Simulation summary

Task: estimate the r2SCAN result for Co2CaSi2 [#139].
Answer: electric field gradient (EFG) Vzz at calcium nuclei -1.68 ×10²¹ V/m², Ca-site field-gradient asymmetry parameter 0.00, magnitude of CQ(Ca) 1.66 MHz, highest pure quadrupole resonance frequency of calcium 0.355 MHz, electric field gradient (EFG) Vzz at cobalt nuclei -3.05 ×10²¹ V/m² and Co-site field-gradient asymmetry parameter 0.00

Q: What does r2SCAN give for Ag2CaF8 [#97]?
A: The electric field gradient (EFG) Vzz at fluorine nuclei is 20.8 ×10²¹ V/m² and the F-site field-gradient asymmetry parameter is 0.07.

Q: What does r²SCAN+rVV10 give for InPbS2Cl [#11]?
A: The electric field gradient (EFG) Vzz at lead nuclei is -18.3 ×10²¹ V/m², the Pb-site field-gradient asymmetry parameter is 0.50, the electric field gradient (EFG) Vzz at indium nuclei is -14.6 ×10²¹ V/m², the In-site field-gradient asymmetry parameter is 0.77, the magnitude of CQ(In) is 272 MHz and the highest pure quadrupole resonance frequency of indium is 43.0 MHz.

Q: What does r2SCAN give for Ti2P [Pnma]?
A: The electric field gradient (EFG) Vzz at phosphorus nuclei is 2.86 ×10²¹ V/m² and the P-site field-gradient asymmetry parameter is 0.33.

Q: What does r2SCAN give for NiZnOS [#186]?
A: The electric field gradient (EFG) Vzz at zinc nuclei is -9.41 ×10²¹ V/m², the Zn-site field-gradient asymmetry parameter is 0.06, the magnitude of CQ(Zn) is 27.7 MHz, the highest pure quadrupole resonance frequency of zinc is 8.32 MHz, the electric field gradient (EFG) Vzz at nickel nuclei is -0.31 ×10²¹ V/m² and the Ni-site field-gradient asymmetry parameter is 0.76.

Q: What does r2SCAN give for CrFeGeSe4 [#91]?
A: The electric field gradient (EFG) Vzz at germanium nuclei is -1.10 ×10²¹ V/m², the Ge-site field-gradient asymmetry parameter is 0.73, the magnitude of CQ(Ge) is 5.21 MHz and the highest pure quadrupole resonance frequency of germanium is 0.831 MHz.

Q: What does r2SCAN give for Hf2Ti4TaNb2 [P-1]?
A: The electric field gradient (EFG) Vzz at hafnium nuclei is 16.9 ×10²¹ V/m², the Hf-site field-gradient asymmetry parameter is 0.14, the magnitude of CQ(Hf) is 1381 MHz, the highest pure quadrupole resonance frequency of hafnium is 295 MHz, the electric field gradient (EFG) Vzz at tantalum nuclei is 11.4 ×10²¹ V/m² and the Ta-site field-gradient asymmetry parameter is 0.98.

Task: estimate the r2SCAN result for AlRuY2 [#123].
Answer: electric field gradient (EFG) Vzz at aluminum nuclei -0.14 ×10²¹ V/m², Al-site field-gradient asymmetry parameter 0.00, magnitude of CQ(Al) 0.485 MHz and highest pure quadrupole resonance frequency of aluminum 0.145 MHz

Task: estimate the r2SCAN result for ZnFe4Hf5 [#123].
Answer: electric field gradient (EFG) Vzz at zinc nuclei 0.30 ×10²¹ V/m², Zn-site field-gradient asymmetry parameter 0.00, magnitude of CQ(Zn) 0.884 MHz and highest pure quadrupole resonance frequency of zinc 0.265 MHz

Task: estimate the r²SCAN+U+rVV10 result for VCrKBr6 [#163].
Answer: electric field gradient (EFG) Vzz at potassium nuclei -1.20 ×10²¹ V/m², K-site field-gradient asymmetry parameter 0.00, magnitude of CQ(K) 1.75 MHz, highest pure quadrupole resonance frequency of potassium 0.873 MHz, electric field gradient (EFG) Vzz at chromium nuclei 0.23 ×10²¹ V/m² and Cr-site field-gradient asymmetry parameter 0.00

Q: What does r2SCAN give for Ni8MnSc3 [#160]?
A: The electric field gradient (EFG) Vzz at manganese nuclei is -0.29 ×10²¹ V/m², the Mn-site field-gradient asymmetry parameter is 0.00, the magnitude of CQ(Mn) is 2.32 MHz and the highest pure quadrupole resonance frequency of manganese is 0.697 MHz.

Q: What does r2SCAN give for Y2FeAuC [P4/mmm]?
A: The electric field gradient (EFG) Vzz at yttrium nuclei is -16.1 ×10²¹ V/m², the Y-site field-gradient asymmetry parameter is 0.15, the electric field gradient (EFG) Vzz at iron nuclei is -12.6 ×10²¹ V/m², the Fe-site field-gradient asymmetry parameter is 0.00, the electric field gradient (EFG) Vzz at carbon nuclei is -2.13 ×10²¹ V/m² and the C-site field-gradient asymmetry parameter is 0.00.

Task: estimate the r2SCAN result for RhPd3O6 [#65].
Answer: electric field gradient (EFG) Vzz at rhodium nuclei -5.25 ×10²¹ V/m² and Rh-site field-gradient asymmetry parameter 0.60

Task: estimate the r2SCAN result for SnCaGe [#63].
Answer: electric field gradient (EFG) Vzz at calcium nuclei -0.96 ×10²¹ V/m², Ca-site field-gradient asymmetry parameter 0.44, magnitude of CQ(Ca) 0.949 MHz, highest pure quadrupole resonance frequency of calcium 0.199 MHz, electric field gradient (EFG) Vzz at tin nuclei -2.22 ×10²¹ V/m² and Sn-site field-gradient asymmetry parameter 0.56

Q: What does r2SCAN give for Pt3Co3Ti2 [#47]?
A: The electric field gradient (EFG) Vzz at titanium nuclei is 0.74 ×10²¹ V/m², the Ti-site field-gradient asymmetry parameter is 0.76, the magnitude of CQ(Ti) is 4.45 MHz and the highest pure quadrupole resonance frequency of titanium is 0.895 MHz.

Task: estimate the r2SCAN result for MgCdS2 [C2/m].
Answer: electric field gradient (EFG) Vzz at magnesium nuclei 0.56 ×10²¹ V/m², Mg-site field-gradient asymmetry parameter 0.42, magnitude of CQ(Mg) 2.71 MHz, highest pure quadrupole resonance frequency of magnesium 0.788 MHz, electric field gradient (EFG) Vzz at cadmium nuclei 9.18 ×10²¹ V/m² and Cd-site field-gradient asymmetry parameter 0.12

Q: What does r2SCAN give for ScPt2Zn2Ga2 [R-3m]?
A: The electric field gradient (EFG) Vzz at scandium nuclei is -0.11 ×10²¹ V/m², the Sc-site field-gradient asymmetry parameter is 0.00, the magnitude of CQ(Sc) is 0.576 MHz, the highest pure quadrupole resonance frequency of scandium is 0.123 MHz, the electric field gradient (EFG) Vzz at zinc nuclei is 6.79 ×10²¹ V/m² and the Zn-site field-gradient asymmetry parameter is 0.00.

Q: What does r2SCAN give for In2FeSc [#63]?
A: The electric field gradient (EFG) Vzz at scandium nuclei is 2.28 ×10²¹ V/m², the Sc-site field-gradient asymmetry parameter is 0.64, the magnitude of CQ(Sc) is 12.1 MHz, the highest pure quadrupole resonance frequency of scandium is 2.49 MHz, the electric field gradient (EFG) Vzz at iron nuclei is 4.93 ×10²¹ V/m² and the Fe-site field-gradient asymmetry parameter is 0.77.

Q: What does r2SCAN give for Ga3Nb2Hf3 [#193]?
A: The electric field gradient (EFG) Vzz at hafnium nuclei is -12.9 ×10²¹ V/m², the Hf-site field-gradient asymmetry parameter is 0.45, the magnitude of CQ(Hf) is 1055 MHz, the highest pure quadrupole resonance frequency of hafnium is 221 MHz, the electric field gradient (EFG) Vzz at niobium nuclei is -3.43 ×10²¹ V/m² and the Nb-site field-gradient asymmetry parameter is 0.00.

Q: What does r²SCAN+rVV10 give for BiLa5Te4 [#139]?
A: The electric field gradient (EFG) Vzz at bismuth nuclei is 2.20 ×10²¹ V/m², the Bi-site field-gradient asymmetry parameter is 0.00, the magnitude of CQ(Bi) is 22.5 MHz and the highest pure quadrupole resonance frequency of bismuth is 3.75 MHz.

Q: What does r2SCAN give for Ag2O2F3 [#2]?
A: The electric field gradient (EFG) Vzz at silver nuclei is -6.68 ×10²¹ V/m², the Ag-site field-gradient asymmetry parameter is 0.51, the electric field gradient (EFG) Vzz at oxygen nuclei is 15.4 ×10²¹ V/m², the O-site field-gradient asymmetry parameter is 0.11, the magnitude of CQ(O) is 9.52 MHz and the highest pure quadrupole resonance frequency of oxygen is 2.85 MHz.

Task: estimate the r²SCAN+U+rVV10 result for MnCuCs2Br6 [#129].
Answer: electric field gradient (EFG) Vzz at copper nuclei -8.74 ×10²¹ V/m², Cu-site field-gradient asymmetry parameter 0.00, magnitude of CQ(Cu) 46.5 MHz, highest pure quadrupole resonance frequency of copper 23.2 MHz, electric field gradient (EFG) Vzz at manganese nuclei -5.74 ×10²¹ V/m² and Mn-site field-gradient asymmetry parameter 0.00

Task: estimate the r²SCAN+rVV10 result for GeF4 [I-43m].
Answer: electric field gradient (EFG) Vzz at germanium nuclei 0.00 ×10²¹ V/m², electric field gradient (EFG) Vzz at fluorine nuclei 18.4 ×10²¹ V/m² and F-site field-gradient asymmetry parameter 0.00

Q: What does r2SCAN give for TlRuMgTh2 [#11]?
A: The electric field gradient (EFG) Vzz at magnesium nuclei is -1.65 ×10²¹ V/m², the Mg-site field-gradient asymmetry parameter is 0.08, the magnitude of CQ(Mg) is 7.95 MHz, the highest pure quadrupole resonance frequency of magnesium is 2.38 MHz, the electric field gradient (EFG) Vzz at ruthenium nuclei is -18.2 ×10²¹ V/m² and the Ru-site field-gradient asymmetry parameter is 0.32.